First-principles data

[r2SCAN] Ti4AsPN2 (space group P-6m2): reflectance (450 nm) = 54 %, reflectance (550 nm) = 56 %, reflectance (633 nm) = 55 %, reflectance (650 nm) = 55 %
[r2SCAN] Na-Ba-Pd compound NaBa5Pd2 (space group #71): nearest neighbours (Ba–Pd) = 3.23 Å, nearest neighbours (Na–Ba) = 4.17 Å
[r2SCAN shifted to the HSE06 gap] Li2KPS4 (space group #121): onset of direct absorption at 1 per μm = 4.40 eV, computed onset above band gap = 0.87 eV, onset of direct absorption at 10 per μm = 5.25 eV, direct absorption at 589 nm = 0.00 per μm, efficiency of an ideal solar cell 0.5 μm thick by direct absorption = 0.1 %
[r2SCAN+U] calcium manganese oxide CaMn2O4 (space group #70): distance to the next valence band of its spin = 0.09 eV
[r2SCAN+rVV10] copper mercury iodide CuHgI3 (space group #12): energy above hull = 61 meV/atom, cohesive energy = 2.06 eV/atom, density = 5.97 g/cm³, formation energy with spin-orbit coupling = -0.210 eV/atom
[r2SCAN] MgBiIO6 (space group #149): computed band gap = 2.28 eV
[r2SCAN] Mg-In-Ga compound Mg2In3Ga4 (space group #2): electrons per atom (filled shells, Ga 4p) = 2.4, band centre from the Fermi level (filled shells, Ga 4p) = -3.52 eV
[r2SCAN] Hf-V-Fe compound Hf2V3Fe (space group #194): largest spin moment within a sphere = 1.76 μB, best other order less best altermagnet = -13 meV per magnetic atom
[r2SCAN] Zn5TeSe4 (space group #160): elastic constant (C11) = 106 GPa, elastic constant (C12) = 41.4 GPa, elastic constant (C13) = 35.1 GPa, elastic constant (C33) = 115 GPa, elastic constant (C44) = 25.0 GPa, elastic constant (C14) = -10.0 GPa
[r2SCAN+U] Fe2Sr3GeO9 (space group #164): plasma frequency = 1.82 eV, rms Fermi velocity = 2.67 ×10⁵ m/s, resistivity times mean free path = 49.8 ×10⁻¹⁶ Ω m², lowest plasma frequency = 1.73 eV, highest plasma frequency = 1.86 eV, resistivity times mean free path along best axis = 48.9 ×10⁻¹⁶ Ω m²
[r2SCAN] La-Rh-Ag compound La8Rh5Ag (space group #82): computed band gap = 0.00 eV
[r2SCAN+rVV10] C12H15Cl2NO4 (space group #2): electrons per atom (filled shells, C 2p) = 2.6, band centre from the valence band top (filled shells, C 2p) = -5.41 eV, electrons per atom (filled shells, H 1s) = 0.7, band centre from the valence band top (filled shells, H 1s) = -5.85 eV, electrons per atom (filled shells, O 2p) = 4.6, band centre from the valence band top (filled shells, O 2p) = -3.50 eV